First-principles data

crystal & space group & functional & direct optical absorption onset E_onset at 1 μm⁻¹ [eV] & calculated energy difference ΔE (absorption onset minus band gap) [eV] & direct optical absorption onset E_onset at 10 μm⁻¹ [eV] & α_direct at λ = 589 nm [per μm] & ideal solar cell efficiency η (thickness L = 0.5 μm, direct absorption) [%] \\
\hline
CsTl2IF2 & P21/m & r2SCAN+rVV10 shifted to the HSE06 gap & 3.98 & 0.14 & 4.13 & 0.00 & 0.0 \\